gaseous VHCl3 / ωB97M-V//PBE0-D3(BJ) / ground-state spin multiplicity (2S+1): 2
gaseous Y(EtCp)2⁻, anion of: bis(ethylcyclopentadienyl)yttrium / ωB97M-V//ωB97X-D3(BJ) (remark: spin-contaminated) / multiplicity of the electronic ground state: 1
gaseous Al(OEt), name: ethoxoaluminium / ωB97M-V//ωB97X-D3(BJ) / multiplicity of the electronic ground state: 1
gaseous MoCl5(SMe2) / ωB97M-V//PBE0-D3(BJ) / ground-state spin multiplicity (2S+1): 2
gaseous Mn(iPr-fmd)2, iPr-fmd: N,N'-diisopropylformamidinato / ωB97M-V//PBE0-D3(BJ) / ground-state spin multiplicity (2S+1): 6
gaseous W(CO)5(PH3) / ωB97M-V//PBE0-D3(BJ) / ground-state spin multiplicity (2S+1): 1
gaseous BCl2(NMe3)⁻, in loosely held pieces, anion of: dichloro(trimethylamine)boron / ωB97M-V//ωB97X-D3(BJ) / multiplicity of the electronic ground state: 1
gaseous Mo(NtBu)Cl2⁻, anion of: (tert-butylimido)dichloromolybdenum / ωB97M-V//ωB97X-D3(BJ) (remark: a ground state's spin is unsure) / multiplicity of the electronic ground state: 2
gaseous Ta(NMe2)⁻, anion of: (dimethylamido)tantalum / ωB97M-V//ωB97X-D3(BJ) / multiplicity of the electronic ground state: 4
gaseous [Ag(OH)]2 / ωB97M-V//PBE0-D3(BJ) / ground-state spin multiplicity (2S+1): 1
gaseous RhI(CO)2, name: dicarbonyliodorhodium / ωB97M-V//ωB97X-D3(BJ) / multiplicity of the electronic ground state: 1
gaseous CoEt(CO)3⁺, cation of: tricarbonyl(ethyl)cobalt / ωB97M-V//ωB97X-D3(BJ) / multiplicity of the electronic ground state: 2
gaseous TiF2 / ωB97M-V//PBE0-D3(BJ) / ground-state spin multiplicity (2S+1): 3
gaseous TaS2⁺, cation of: tantalum disulfide / ωB97M-V//ωB97X-D3(BJ) / multiplicity of the electronic ground state: 1
gaseous WF2(NH2), name: amidodifluorotungsten / ωB97M-V//ωB97X-D3(BJ) (remark: a ground state's spin is unsure) / multiplicity of the electronic ground state: 2
gaseous SiF3 / ωB97M-V//PBE0-D3(BJ) / ground-state spin multiplicity (2S+1): 2